First-principles data

Within HSE06, TaNi4P2(001) (space group P42/mnm) (film 7.0 angstroms in thickness) is found to have a D(E) averaged from about 0.2 eV below to about 0.2 eV above E_F of 0.393 states/eV per atom.

AlTiSiN(10-10) (space group P63mc) (film 12.3 angstroms in thickness) was studied in LDA (remark: doubtful: the cells may differ in a second way, such as a distortion that only some of them made, so their differences needn't come from the stated change), where its D(E) averaged from about 0.2 eV below to about 0.2 eV above E_F equals 0.549 states/eV per atom.

Ni6In2N(111) (space group Fm-3m) (film 13.0 angstroms in thickness) was studied in N12, where its D(E) averaged from about 0.2 eV below to about 0.2 eV above E_F equals 0.737 states/eV per atom.

Within HSE12s, HfMoN2(100) (space group Pnma) (film 5.4 angstroms in thickness) is found to have a D(E) averaged from about 0.2 eV below to about 0.2 eV above E_F of 0.254 states/eV per atom.

Within PBEsol, CaMg2Ir (space group Cmcm) is found to have a D(E) averaged from about 0.2 eV below to about 0.2 eV above E_F of 0.425 states/eV per atom, a Voigt–Reuss–Hill shear modulus of 30.71 GPa, a Young's modulus (Voigt–Reuss–Hill average) of 78.09 GPa, a ν (Hill average) of 0.271, a longitudinal acoustic velocity (polycrystalline average) of 4.255 km s⁻¹ and a polycrystalline shear wave velocity of 2.384 km s⁻¹.

Ta2NbMo5 (space group I4/mmm) was studied in r²SCAN+SOC, where its D(E) averaged from about 0.2 eV below to about 0.2 eV above E_F equals 0.508 states/eV per atom.

Within HISS, Au3Ag2In(100) (space group Pmmn) (film 9.6 angstroms in thickness) is found to have a D(E) averaged from about 0.2 eV below to about 0.2 eV above E_F of 0.258 states/eV per atom.

NbW4Mo(100) (space group C2/m) (film 7.8 angstroms in thickness) was studied in HSE06, where its D(E) averaged from about 0.2 eV below to about 0.2 eV above E_F equals 0.586 states/eV per atom.

Sr2Ag2In(100) (space group C2/c) (film 5.1 angstroms in thickness) was studied in r²SCAN+D4, where its D(E) averaged from about 0.2 eV below to about 0.2 eV above E_F equals 0.672 states/eV per atom.

Within PBEsol, Hf2IrPd(001) (space group C2/m) (film 13.3 angstroms in thickness) is found to have a D(E) averaged from about 0.2 eV below to about 0.2 eV above E_F of 0.760 states/eV per atom.

Cu5Zn2Al(100) (space group I4/mmm) (film 9.3 angstroms in thickness) was studied in HSE12s (remark: doubtful), where its D(E) averaged from about 0.2 eV below to about 0.2 eV above E_F equals 0.213 states/eV per atom.

The (100) surface of LaCoGeN (space group P4/nmm) (9.6 Å film) was studied in rev-vdW-DF2, where its D(E) averaged from about 0.2 eV below to about 0.2 eV above E_F equals 0.551 states/eV per atom.

Y3Sb2S(10-10) (space group P-3m1) (film 14.4 angstroms in thickness) was studied in HSE12s (remark: doubtful), where its D(E) averaged from about 0.2 eV below to about 0.2 eV above E_F equals 0.378 states/eV per atom.

Within AM05, Rh2Pt(100) (space group Pnma) (film 5.4 angstroms in thickness) is found to have a D(E) averaged from about 0.2 eV below to about 0.2 eV above E_F of 2.297 states/eV per atom.

Zr2AlN (space group R-3m) was studied in PBEsol, where its D(E) averaged from about 0.2 eV below to about 0.2 eV above E_F equals 0.376 states/eV per atom and its average band velocity magnitude at E_F equals 4.389 10⁵ m/s.

Within PBEsol, Hf3Cu(110) (space group P4/mmm) (film 6.6 angstroms in thickness) is found to have a D(E) averaged from about 0.2 eV below to about 0.2 eV above E_F of 1.413 states/eV per atom.